Computed values

transition-state theory on rev-vdW-DF2//r2SCAN+rVV10 gives the reaction SiMe2(C2H4CF3)(NMe2) → SiMe2(C2H4CF3)* + NMe2* (SiMe2(C2H4CF3)(NMe2) = (dimethylamino)dimethyl(3,3,3-trifluoropropyl)silane) on OH-terminated amorphous HfO2 (6.7 OH nm⁻²) (1.19 nm² cell, gas at 10 Pa) (remark: this method missed its lab check on sticking probabilities; one patch of a glass that a learned potential made; other bonds change too; the saddle covers only part of the step; with estimated vibrations) a log10 of the rate constant from the adsorbed state in s⁻¹ at 250 °C of 3.3.